With rev-vdW-DF2//r2SCAN+rVV10, we obtain for the reaction Al* + 3 HCl(g) + 2 PEt3(g) → Al vacancy holding 3 H + AlCl3(PEt3)2(g) at a top Al atom (originally bonded to 3 O) on bare (0001) surface of α-Al2O3 (1.37 nm² cell) (remark: not checked against measurements) an overall reaction energy per atom removed of -3.48 eV.

With rev-vdW-DF2, we obtain for the decomposition of Al(C2H5)2(Cp)* into Al(C2H5)2* and (Cp)* on Al/Ru-terminated RuAl(110) (remark: this method missed its lab check) an energy of the transition state relative to the gas-phase reactant of -3.01 eV.

Calculations on an O atom (neighbours Ga at 1.88 Å (which has 4 O), Ga at 1.88 Å (4 O), Ga at 1.89 Å (5 O)) in amorphous 2:3:1 indium-gallium-zinc oxide (defect-free, quenched sample 3, 1 eV broadening, energy scale calibrated to ZnO's measured peak) with r2SCAN with a full core hole (remark: such values missed their lab check; a learned potential made the glass) yield an onset of the O K-edge absorption (where the cross-section reaches 0.25 Mb) of 532.79 eV, a centroid of the O K-edge absorption (over 528 to 548 eV) of 538.86 eV, a peak energy of the O K-edge absorption (1st of 2 peaks) of 535.1 eV and a peak energy of the O K-edge absorption (2nd of 2 peaks) of 537.2 eV.

With RPBE//r2SCAN+rVV10, we obtain for the reaction N-H* + SiHMe3 → N-SiMe3* + H2 (first ligand exchange) on β-Si3N4(0001) terminated with 6.0 NH2 and 6.0 NH groups per nm² (1.50 nm² cell) (remark: not checked against measurements) an adsorption energy before reaction (negative if bound) of 0.18 eV, a reaction energy (from the separated reactants to the separated products) of 0.11 eV, a reaction energy (from the separated reactants to the adsorbed products, before desorption) of 0.11 eV and a desorption energy of the gaseous product of 0.00 eV.

With rev-vdW-DF2//r2SCAN+rVV10, we obtain for the etch step (*Ge)GeF3 + HF(g) + NH3(g) → *GeH + GeF4(g) + NH3(g) (HF breaking the last Ge-Ge back bond, with NH3 as the proton's relay; once the site has reacted with 2 HF) on Ge(111) with a monolayer of H (one on each outermost Ge atom) (1.25 nm² cell) (remark: not checked against measurements; may include the relief of strain in an etched pit) a reaction energy (from the separated reactants to the separated products) of 0.34 eV, a reaction energy (from the separated reactants to the adsorbed products, before desorption) of -0.09 eV and a desorption energy of both gaseous products of 0.43 eV.

Calculations on a vacancy–Zr defect pair (VO–ZrY) in cubic Y2O3 (in its lowest form at each charge) with HSE06 (remark: not checked against measurements) yield a relaxation volume (charge +1, Fermi level at the valence band top) of -5.6 Å³, a relaxation volume (charge +1, Fermi level at the conduction band bottom) of -1.0 Å³, a slope of the formation energy with tensile biaxial strain in the (001) plane (charge +1, Fermi level at the valence band top, minimum over orientations) of 51 meV/%, a slope of the formation energy with tensile biaxial strain in the (001) plane (charge +1, Fermi level at the valence band top, maximum over orientations) of 58 meV/%, a slope of the formation energy with tensile strain under uniaxial stress along [110] (charge +1, Fermi level at the valence band top, minimum over orientations) of 1 meV/% and a slope of the formation energy with tensile strain under uniaxial stress along [110] (charge +1, Fermi level at the valence band top, maximum over orientations) of 40 meV/%.

Calculations on C on O's site in wurtzite ZnO [P63mc] (charge +3, 1 unpaired electron, C relaxed off the site, like an interstitial beside a vacancy, no free-carrier scattering, averaged over directions) with HSE06 (partly with r2SCAN force constants) + T-matrix and Boltzmann transport (remark: the same calculation in r2SCAN missed its lab check on dopants that give free carriers; the defect's scattering is probably a little low; leaves out scattering by the defect's spin or reorientation; rough, as an atom is too loosely held to be harmonic) yield a threshold defect concentration (lowering the lattice thermal conductivity at 300 K by 10%) of 1.6e+18 cm⁻³ and a threshold defect concentration (lowering the lattice thermal conductivity at 300 K by 50%) of 2.4e+19 cm⁻³.

With RPBE on r2SCAN geometries, we obtain for the recoil ejection of TiCl2 from the surface of initially clean TiN(100) in which N is replaced by 3 Cl, 2.8 per square nanometre (kick along the outward normal to the group TiCl2 as a whole with ligands that it shared with its neighbours, which has 3 Ti-N and 5 Cl-Ti bonds to the surface and whose Ti lies 2.69 Å below the highest atom, 0.71 nm² cell at 0 K) (remark: not checked against measurements) a frozen-atom removal energy (to take neutral TiCl2 far away with every atom frozen) of 7.40 eV.

With r2SCAN+rVV10 on rescaled rev-vdW-DF2 geometries, we obtain for P at a subsurface interstitial site of Mo(111) (1.9 P atoms/nm², most stable site 2.15 to 4.3 Å deep) (remark: the same calculation in rev-vdW-DF2 missed its lab check on pure metals; run without spin, though it may be magnetic; metastable, as a structure with a displaced host atom lies over 1 eV lower) an absorption energy (P taken from gaseous PH3 minus 3/2 H2, negative if exothermic) of 3.26 eV and an energy relative to P on the surface of 5.98 eV.

Calculations on polar orthorhombic (Pca21) Hf0.5Zr0.5O2 with La on 6.25% of the cation sites and Ta on 6.25% of the cation sites (clamped to the polar phase's (001) plane at -2% biaxial strain, in its own lowest orientation, one quasi-random Hf14Zr14La2Ta2O64 cell) with r2SCAN+rVV10 yield a mean Bader charge of La of 2.15 e, a mean Bader charge of Hf of 2.73 e, a mean Bader charge of Zr of 2.69 e, a mean Bader charge of Ta of 3.03 e and a mean Bader charge of O of -1.35 e.

Calculations on an N atom (bonded to 2 C and Ta; N-C 1.45 Å, N-Ta 1.94 Å; one of 2 alike) of intact adsorbed Ta(NMe2)5 on bare NiSi(010), in the setting Pnma, whose b is the shortest axis (coverage 0.44 per nm²) with r2SCAN+rVV10 (remark: the thin slab distorts; the surface is metastable, as it has a lower form; at best metastable, as a reacted form is lower) yield a height above the adsorbate-free surface's top heavy atom of 4.1 Å.

Calculations on an H atom (of a hydroxyl; nearest O at 0.974 and 1.88 Å; its O has In at 2.23 Å (which has 6 O), In at 2.24 Å (6 O), Zn at 2.34 Å (6 O)) at interstitial H (charge +1; as a hydroxyl; nearest metals In at 2.4 Å, Zn at 2.5 Å, Zn at 2.6 Å, In at 2.6 Å and In at 2.6 Å) in amorphous 3:1:1 indium-gallium-zinc oxide with r2SCAN (remark: such values missed their lab check, which had only other elements; a learned potential made the glass) yield a quadrupole coupling C_Q of ²H of 0.268 MHz and a field-gradient asymmetry η of 0.03.

With rev-vdW-DF2, we obtain for Co/Si-terminated CoSi2(110) with adsorbed CH3CCHC(CH3)O (remark: this method missed its lab check) a formation energy (against CH4(g), H2O(g) and H2(g)) of 3.66 eV.

With rev-vdW-DF2, we obtain for the dissociation of adsorbed (CH3)3CNH2 into CH3C(CH2)(CH3)NH2* and H* on Ru(0001) bearing 1.3 2,3-dimethyl-1,3-butadiene per nm² (1.59 nm² cell, dmbd: 2,3-dimethylbutadiene) a C-H distance in the transition state (breaking bond) of 1.54 Å, a magnitude of the transition state's imaginary frequency (rigid slab) of 991 cm-1, a net Bader charge on the adsorbate in the transition state of -0.09 e and a zero-point correction to the forward barrier of -0.16 eV.

With CCSD(T)//ωB97X-D3(BJ), we obtain for the gas-phase dissociative ionization e⁻ + Fe(CO)(NO)2 → Fe(CO)(NO) + NO⁺ + 2 e⁻ (remark: not checked against measurements) a thermochemical threshold energy at 0 K of 11.19 eV.

Calculations on a Zn atom (bonded to 4 O at 1.89 to 2.00 Å) in a-InZnO (In:Zn = 1:3) (defect-free, quenched sample 7) with LAK on r2SCAN geometries (remark: such values missed their lab check; a learned potential made the glass) yield a quadrupole coupling C_Q of ⁶⁷Zn of -16.5 MHz.

With r2SCAN, we obtain for In on Hf's site next to interstitial Cu in monoclinic HfO2 [P21/c] (charge 0) (remark: such values missed their lab check) an initial-state O 1s binding-energy shift from the perfect crystal (one atom 1.8 Å from the defect's centre) of 0.32 eV, an initial-state O 1s binding-energy shift from the perfect crystal (mean over 2 atoms 1.9 Å from the defect's centre) of 0.01 eV, an initial-state O 1s binding-energy shift from the perfect crystal (one atom 2.4 Å from the defect's centre) of -0.31 eV, an initial-state O 1s binding-energy shift from the perfect crystal (one atom 2.9 Å from the defect's centre) of 0.57 eV, an initial-state O 1s binding-energy shift from the perfect crystal (one atom 3.0 Å from the defect's centre, the 3rd highest in value of 3 sorts there) of -0.13 eV and an initial-state O 1s binding-energy shift from the perfect crystal (one atom 3.0 Å from the defect's centre, the 2nd highest in value of 3 sorts there) of 0.05 eV.

Calculations on a Ga atom (bonded to 5 O at 1.86 to 2.12 Å) in amorphous In-Ga-Zn oxide (In:Ga:Zn = 1:4:1) (defect-free, quenched sample 5) with r2SCAN with semicore states (remark: such values missed their lab check; a learned potential made the glass) yield a quadrupole coupling C_Q of ⁷¹Ga of -31.6 MHz.

Calculations on Au interstitial migration in wurtzite BeO (path: the lowest for long-range travel within one plane, charge +1) with r2SCAN (remark: a rival form or path lies close; it may have changed its form; not checked against measurements) yield a migration barrier at -2% biaxial strain in the (001) plane of 1.213 eV.

With DD-PBE0, we obtain for the N_O defect in a-Ga-Zn-O (Ga/Zn = 1/2) (at an O site originally bonded to Ga at 1.77 Å, Zn at 1.90 Å, Zn at 1.96 Å, Fermi level at the conduction band minimum, against ½N2 and ½O2) (remark: a learned potential made the glass; not checked against measurements, and a related check on crystals missed; a single hole may be bound too weakly; one site in one model) a formation energy (charge 0) of 4.60 eV.

Calculations on Ti(NMe2)4 adsorbed on fluorinated bixbyite In2O3(111), with 3.4 bridging F per nm² (coverage 0.56 per nm², intact) with r2SCAN+rVV10 (remark: a bond of the surface opens) yield a net Bader charge on the adsorbate of 0.31 e and a vacuum level shift on adsorption of -1.18 eV.

Calculations on Co on Hf's site in HfSiO4 [I41/amd] (charge +1, spin 3, about C1 symmetry, nucleus: Si with 4 O at 1.59 to 1.67 Å, 3.34 Å from the atom with the most spin) with r2SCAN on HSE06 geometries (remark: a lower, rearranged state exists; the ground state is unsure) yield a net spin on the atom (in its Voronoi cell) of -0.012 electrons.

Calculations on oxygen vacancy near the a-Y2O3/a-SiO2 interface (2.7 Å into the amorphous Y2O3 from interface 1, at a site bonded to 4 Y, Fermi level at the VBM of amorphous Y2O3, against O2 molecules) with r2SCAN (remark: one site in one model; not converged with the cell's size; not checked against measurements) yield a formation energy (charge -2) of 14.54 eV.

Calculations on the reaction BF* + H* → HF* + B* on Ir(100) with optB88-vdW//rev-vdW-DF2 (remark: the same calculation in rev-vdW-DF2 missed its lab check) yield an activation barrier from the separately adsorbed reactants of 2.01 eV.

With HSE06, we obtain for an Al vacancy near the interface of pseudomorphic Al0.5Ga0.5N on GaN(0001) (4.1 Å into the Al0.5Ga0.5N from interface 1, the Ga face, (0001), of GaN against Al0.5Ga0.5N, at a site bonded to 4 N) (remark: one site in one model; this method missed its lab check) a transition level above valence band of GaN (0/-1) of 1.39 eV, a transition level below conduction band of GaN (0/-1) of 1.82 eV, a transition level above valence band of Al0.5Ga0.5N (0/-1) of 1.67 eV, a transition level below conduction band of Al0.5Ga0.5N (0/-1) of 2.48 eV, a transition level above valence band of GaN (-1/-2) of 1.81 eV and a transition level below conduction band of GaN (-1/-2) of 1.40 eV.

Calculations on an O atom (bonded to 1 In and 2 Zn; to 2 In and 2 Zn without the defect; 3.81 Å from the defect) at an O vacancy holding one H (charge +1; as H on metal; the missing O was bonded to 2 In and 1 Zn; nearest metals Zn at 1.8 Å, In at 2.0 Å, In at 2.3 Å, In at 3.2 Å and Zn at 3.5 Å) in a-InZnO (In:Zn = 1:2) with r2SCAN (remark: such values missed their lab check; a learned potential made the glass) yield a quadrupole coupling C_Q of ¹⁷O of 3.41 MHz and a field-gradient asymmetry η of 0.72.

Calculations on an interstitial N atom (N_i) in β-Ga2O3 [No. 12] (neutral, 1 unpaired electron) with r2SCAN yield an on-site force constant of N (softest direction) of 4.8 eV/Å², an on-site force constant of N (intermediate direction) of 30.0 eV/Å² and an on-site force constant of N (stiffest direction) of 46.5 eV/Å².

Calculations on the reaction 1/2 N2(g) → N(surface) on N adsorbed on clean InP(110), coverage 4.1 nm⁻² (1.47 nm² cell) with r2SCAN+rVV10 (remark: this method missed its lab check on metals; a rebuilt layer, which a real surface needn't reach) yield a mean reaction energy (from zero up to this coverage) of 0.05 eV and a mean reaction energy (from 2.7 per nm² up to this coverage) of 0.03 eV.

With rev-vdW-DF2, we obtain for the band of the O-H stretch of OH bonded to Hf (one mode per cell) at the reacting site after the step O-HfI3* + H2O → O-HfI2(OH)* + HI (earlier: HfI4 binds at O-H and loses I as HI) on low-cristobalite SiO2(101) (single-silanol coverage: 4.9 nm⁻²) (1.6 nm² cell) (remark: the product may have lower forms) a mean length of the stretching bonds of 0.972 Å.

With optB88-vdW//rev-vdW-DF2, we obtain for the reaction AlH(CH3)I* → AlHI* + CH3* on Al/Cu-terminated η2-CuAl(001) (axes b < c < a) (remark: this method puts whole depositions too far uphill) a reaction energy (each species adsorbed separately) of 0.11 eV.

With transition-state theory on RPBE//r2SCAN+rVV10, we obtain for the etch step (*NH)2(*O)Si(OH) + HCl(g) → (*NH)2(*O)SiCl + H2O(g) (HCl replacing OH) on amorphous Si2N2O with 1.7 NH2, 3.4 OH and 3.4 NH per nm² (at the Si that starts bonded to O at 1.62, O at 1.66, N at 1.70 and N at 1.73 Å, whose 1.62 Å bond breaks, 1.18 nm² cell) (remark: r2SCAN+rVV10 missed its lab check on barriers; a proton is already shared or passed in the adsorbed state; its edge-sharing tetrahedra may be unusually reactive; one patch of a glass that a learned potential made; one site of one small amorphous model; the surface is metastable, as it has a lower form) a log10 of the rate constant of crossing the barrier in s⁻¹ (from the adsorbed state, 25 °C) of -16.0 and a log10 of the rate constant of crossing the barrier in s⁻¹ (from the adsorbed state, 250 °C) of -3.5.

Calculations on the ligand transfer F* + SiCl4 → Cl* + SiFCl3, which hands Cl to a top Ga atom (originally bonded to 5 F; already with 1 Cl in place of as many F) on GaF3(01-12) at its fivefold site (2.01 nm² cell) with HSE06-D3(BJ)//r2SCAN+rVV10 (remark: not checked against measurements) yield an adsorption energy before reaction (negative if bound) of -0.52 eV.